DFT results

gaseous SeI3⁺ (singlet, cation of: selenium triiodide) was studied in ωB97X-D3(BJ), where its Se–I distance (center to ligand) equals 2.467 Å, its I-Se-I bond angle (min.) equals 102 ° and its largest iodine–selenium–iodine bond angle equals 103 °.

The reaction [C2H3O2]* + MoCp2H2 → H* + [C2H3O2]MoH(C5H5)2* (MoCp2H2 = bis(cyclopentadienyl)dihydridomolybdenum) at a full inhibitor layer of acetic acid (bound by AcOH + OH* → C2H3O2* + H2O; 5.4 per nm²), less one molecule per cell, on amorphous Al2O3 with 7.2 OH/nm² (1.11 nm² cell, gas at 10 Pa) was studied in transition-state theory on ωB97M-V//r²SCAN+rVV10 (remark: not checked against measurements; from a constrained structure, not a true saddle; one patch of a glass that a learned potential made; the product can fall back, so it assumes a further step that takes 1 s; the reference layer relaxed to a lower form; the slab has a lower form; with estimated vibrations), where its base-10 logarithm of the per-site net rate in s⁻¹ at 150 °C, assuming no competing reactions equals -26.1, its base-10 logarithm of the per-site net rate in s⁻¹ at 250 °C, assuming no competing reactions equals -23.8 and its base-10 logarithm of the per-site net rate in s⁻¹ at 350 °C, assuming no competing reactions equals -22.2.

Within r²SCAN+rVV10, the etch step (*Si)2SiH2 + H(g) → (*Si)SiH3 + *Si• (H• breaking the Si-Si back bond; once the site has reacted with 1 H2) on Si(111) covered by 1 ML H (one per top Si atom) (1.15 nm² cell) is found to have a zero-point energy correction to the reaction energy, from separated reactants to product of 0.19 eV.

the gas-phase dissociation tBuOH → (CH3)2COH + CH3 (parent molecule: tert-butanol) was studied in ωB97M-V//ωB97X-D3(BJ) (remark: not checked against measurements), where its bond cleavage energy at 0 K equals 3.61 eV.

An In atom (bonded to 6 O and 1 H; to 6 O without the defect; 1.98 Å from the defect) at interstitial H (charge -1; as H on metal; nearest metals Zn at 1.8 Å, In at 2.0 Å, Zn at 2.1 Å, Ga at 3.1 Å and Ga at 3.4 Å) in amorphous InGaZnO4 (cooled at 3 K/ps) was studied in HSE06 on r²SCAN geometries (remark: such values missed their lab check, which had only other elements; a learned potential made the glass; usually not the lowest form at this charge; includes a lasting rearrangement of the glass; the sign means little, as η is near 1), where its ¹¹⁵In nuclear quadrupole coupling constant (C_Q) equals -149 MHz.

Within PBE0-D3(BJ)//ωB97X-D3(BJ), the gas-phase ion-pair formation e⁻ + AlH2(iBu) → AlH(iBu)⁺ + H⁻ + e⁻ (remark: not checked against measurements) is found to have an Eth (thermochemical, 0 K) of 8.95 eV.

The reaction AlCl* + 2 F* → Al vacancy + AlF2Cl(g) at a top Al atom (originally bonded to 5 F) on α-AlF3(01-12) at its fivefold site (1.92 nm² cell) was studied in HSE06-D3(BJ)//r²SCAN+rVV10 (remark: not checked against measurements; a state may be metastable), where its ΔE_des of the etch product equals 4.49 eV.

Carbon on the oxygen site paired with an interstitial fluorine atom in α-quartz silicon dioxide (P3221) (charge 0, spin 1/2, about C1 symmetry, nucleus: O with 2 Si at 1.61 to 1.62 Å, 2.74 Å from the atom with the most spin) was studied in r²SCAN on HSE06 geometries (remark: in a test radical the isotropic part was over 25% off the all-electron value), where its ¹⁷O hyperfine coupling (Axx + Ayy + Azz)/3 equals -10.5 MHz and its anisotropic ¹⁷O hyperfine coupling constant b (A∥ = a + 2b) equals -2.48 MHz.

Within r²SCAN+rVV10, a single molybdenum adatom on Ta(110) whose surface layer is a quarter Au (remark: the added element's arrangement is assumed) is found to have a d_min(adatom–Ta) at the lowest-energy adsorption site of 2.42 Å, a height above the topmost atom of the clean surface at the most stable adsorption site of 1.43 Å, a Bader charge in the most favourable adsorption site of -0.29 e and a magnitude of the adatom's Hirshfeld magnetic moment (spin only) at the lowest-energy site of 0.00 μB.

dissociative electron capture by gaseous VI4 to give VI3⁻ and atomic iodine was studied in B2GP-PLYP-D3(BJ)//ωB97X-D3(BJ) (remark: not checked against measurements), where its Eth (thermochemical, 0 K) equals -0.73 eV.

Within r²SCAN on r²SCAN+rVV10 geometries, one triplet O2 molecule in borophosphosilicate glass with three B and two P to 14 Si (modelled as Si28B6P4O75) (at one cell's bottleneck, in a ring of 4 Si, 1 B, 2 P and 7 O atoms, centred 1.82 Å from the nearest atom of the undisturbed glass, closest contact O to O 2.43 Å) (remark: not checked against measurements; the glass is a bond-switching model; the search can miss sites where the gas takes an electron or reacts) is found to have an ETS − E_gas for permeation (TS: highest point of the easiest path through the glass, gas: free-gas reference state) of 1.30 eV and a diffusion energy barrier ΔE_diff (top of the easiest pathway through the glass, with the lowest-energy site as zero) of 1.39 eV.

The reaction Ga* + 3 F* + THF(g) → Ga vacancy + GaF3(THF)(g) at a top Ga atom (originally bonded to 3 F and 2 O) on F-terminated β-Ga2O3(010) (11.6 F/nm²) (1.37 nm² cell) was studied in r²SCAN+rVV10 (remark: not checked against measurements; the surface is metastable, as it has a lower form), where its energy of the overall reaction per atom removed equals 3.44 eV.

Within PBE0-D3(BJ)//ωB97X-D3(BJ), the gas-phase dissociation Et2S2 → CH3CH2SSCH2 + CH3 (parent molecule: diethyl disulfide) (remark: not checked against measurements) is found to have a bond cleavage energy at 0 K of 3.48 eV.

Within r²SCAN+rVV10, wurtzite AlN co-doped with Be (12.5% of cation sites) and Si (12.5% of cation sites) (stress-free, one quasi-random Al36Be6Si6N48 cell, lowest unconstrained path found for polarization reversal in 48 formula units) (remark: not checked against measurements) is found to have an energy barrier for polarization reversal of 76.2 meV per formula unit.

A Cl atom (bonded to 3 W of the surface; one of 3 alike) of reacted Si2Cl6 (split into ClSi (on W), Cl2Si (on W) and 3 × Cl (on W)) on clean W(110) (coverage 0.88 per nm²) was studied in r²SCAN ΔSCF on r²SCAN+rVV10 geometries (remark: not checked against measurements; other products may be lower), where its Cl 2p3/2 binding energy shift relative to Cl bonded to Si in gas-phase Si2Cl6 (work function of the adsorbate-free surface added) equals -1.94 eV, its initial-state term of ΔEB(Cl 2p3/2) relative to Cl attached to Si in Si2Cl6 gas, after adding the work function Φ of the adsorbate-free surface equals 1.13 eV and its final-state effect on the Cl 2p3/2 core-electron binding energy shift from Cl bonded to Si in gaseous Si2Cl6, with energy scales aligned by adding the adsorbate-free surface's work function equals -3.07 eV.

the gas-phase dissociation Nb(OEt)3⁻ → Nb(OEt)2 + OEt⁻ was studied in ωB97M-V//ωB97X-D3(BJ) (remark: not checked against measurements; the ion is at best metastable), where its D(0 K) equals 2.65 eV.

Within CCSD(T)//ωB97X-D3(BJ), the gas-phase dissociative electron attachment e⁻ + Ir(allyl)2 → Ir(allyl)⁻ + allyl (remark: not checked against measurements) is found to have an Eth (thermochemical, 0 K) of 2.75 eV.

a free-standing (110) slab of tetragonal (P42/nmc) HfO2 with 4 cation layers (indexed on a 3.6 × 3.6 × 5.2 Å cell, in-plane lattice relaxed, with areas as cut, bare, held to its symmetry) was studied in r²SCAN+rVV10 (remark: not checked against measurements; keeps its phase only while its symmetry is held), where its average net cation charge from Bader analysis in cation layer 1 from the surface, mean of both surfaces equals 2.59 e and its average net cation charge from Bader analysis in cation layer 2 from the surface, mean of both surfaces equals 2.66 e.

an O vacancy with 2 N replacing 2 neighboring O near the a-SiO2/a-InGaZnO4 interface (model 2) (6.6 Å into the amorphous InGaZnO4 from interface 1) was studied in HSE (remark: one site in one model; the glass itself may hold the carrier; the defect moves or rebonds away from this site; includes a wider rearrangement of the stack; an unsure charge correction; this method missed its lab check), where its +4/+3 CTL referenced to the VBM of amorphous InGaZnO4 equals 2.00 eV and its +4/+2 CTL referenced to the VBM of amorphous InGaZnO4 equals 2.01 eV.

Within B3LYP-D4/C-PCM with 12 explicit outer waters, aqueous [Zn(C4H5O6)(H2O)4]⁺ (octahedral, singlet, ligand bound by 1 alcohol OH and 1 carboxyl O, protonated at alcohol O, carboxyl O and coordinated alcohol O; ligand, in any protonation state: L-tartrate) is found to have an average bond distance between Zn and the carboxyl O of the ligand of 2.089 Å, a mean bond length from Zn to the ligand's alcohol OH of 2.126 Å, a mean bond length ⟨Zn–Ow⟩ of 2.139 Å, a nHB donated to outer-shell waters of 8 and a number of H-bonds accepted from outer-shell waters of 6.

SiH2F–GeH3 + H2O (aqueous Si–Ge cleavage, SiGe cluster model) (3 further explicit waters, in pure water, associative path) was studied in PBE0-D3(BJ)/SMD//B3LYP-D4 (remark: this method missed its lab check; ωB97M-V's barriers for Ge and SiGe are far above those from measured etch rates), where its effective activation Gibbs energy at 25 °C (maximum rise above the lowest preceding minimum, reactants included) equals 70.5 kJ mol⁻¹ and its decadic logarithm of the Eyring–Polanyi rate per bond in s⁻¹ at 25 °C in neat water equals 0.5.

Within PBE0-D3(BJ), gaseous Sn(CH2tBu)Cl3 is found to have a d_Sn-C (central atom-ligand bond) of 2.138 Å, a d_Sn-Cl (central atom-ligand bond) of 2.319 Å, an IAO charge on the central Sn of 1.24 e and a Bader charge of the central Sn atom of 1.89 e.

Within a collision-limit estimate on ωB97M(2)//PBE0-D3(BJ), the gas-phase reaction Ru(EtCp)(dmpd) → Ru(EtCp) + dmpd (dmpd: 2,4-dimethylpentadienyl) (remark: not checked against measurements; far from the other functionals) is found to have a log10 of the upper limit to the high-pressure-limit rate constant (s⁻¹) at 200 °C of -40.0, a log10 of the upper limit to the high-pressure-limit rate constant (s⁻¹) at 300 °C of -29.2 and a log10 of the upper limit to the high-pressure-limit rate constant (s⁻¹) at 400 °C of -21.7.

Within r²SCAN ΔSCF on HSE06 geometries, a Si atom (bonded to 3 Si at 2.35 to 2.51 Å; 1.9 Å from the defect's centre; 5.8 Å into the Si from the interface) at a Si vacancy (charge 0; 5.1 Å into the Si from the interface) in a stack of Si4O5N2/Si(001) (remark: atoms' shifts narrowly missed their lab check; one small model of the interface; the frozen core made Si's shifts 12% too large in test molecules) is found to have a ΔBE (Si 2p, same atom, with defect minus without) of 0.28 eV.